Computed values

We ran LDA on Pca2₁ HfO2 with 3.12% Sr on cation sites, compensated by vacancies on 1.56% of O sites ((001) film, biaxial strain ε = +2%, one Hf31SrO63 quasirandom cell, lowest-lying unconstrained +P to −P path found, 32 f.u.) (remark: not checked against measurements; the path passes a structure below both polar states; its saddle is one of uniform reversal) and found that its polarization reversal barrier is 25.4 meV per formula unit.
When polar orthorhombic (Pca21) Hf0.5Zr0.5O2 with Mg on 6.25% of the cation sites and Nb on 12.5% of the cation sites (stress-free, one quasi-random Hf13Zr13Nb4Mg2O64 cell, uniform polarization reversal with oxygen crossing the cation planes, through Pbcm) is calculated with LDA (remark: not checked against measurements), the polarization reversal barrier is 143.7 meV per formula unit, the energy of the switched state relative to the initial state, with the dopant sites unchanged is 4.6 meV per formula unit and the spontaneous polarization Ps (half the switched charge along c) is 68.2 μC/cm2.